Within r²SCAN, ordered InP0.875As0.125 (No. 47) is found to have a N(E) within ~0.4 eV of EF of 0.425 states/eV per atom. A neutral vacant hafnium site (6-fold site) in ScHf5Si4 (No. 83) (simulation box of 40 atoms) was studied in GGA-PBEsol, where its N(E) within ~0.4 eV of EF equals 0.706 states/eV per atom.